Simulation summary

Compound, Symmetry, Functional, Mean interband ε2 from 800 to 2500 nm
barium bismuth oxide (Ba7Bi3O2), "I4/mmm, #139", r2SCAN+rVV10, 3.5